Ga5AlSb6 (No. 25) was studied in HSE, where its calculated max. energy gap near E_F equals 0.997 eV and its calculated energy of the lowest unoccupied state relative to the highest occupied state equals 0.997 eV. Within r²SCAN, Ca4TeSF4 (No. 65) is found to have a hole effective mass (harmonic mean over directions) of 0.694 mₑ, an arithmetic mean of the Voigt and Reuss shear moduli of 27.11 GPa, a polycrystalline Young's modulus (Hill) of 71.35 GPa, a mixing energy relative to Ca2TeF2 and Ca2SF2 in the I4/mmm structure of 23.26 meV/atom, a Hill-averaged Poisson ratio of 0.316 and a polycrystalline longitudinal elastic wave velocity v_l of 5.277 km s⁻¹. A La substitutional on Sr in SrPtPd2As (No. 12) (1 in 6) was studied in GGA-PBEsol, where its electronic density of states near the Fermi level (within about 0.4 eV) equals 0.461 states/eV per atom. A neutral Hf vacancy in HfNbCSn (No. 164) (32-atom cell) was studied in GGA-PBEsol, where its electronic density of states near the Fermi level (within about 0.4 eV) equals 0.374 states/eV per atom.